## Gd1 O16 Pa1 Zr6 in P1
DFT-r2SCAN results
computed VBM–CBM gap: 3.6 eV

## Al1 Be1 Ge1 N3 in P4̄2₁m
HSEsol results
computed VBM–CBM gap: 4.0 eV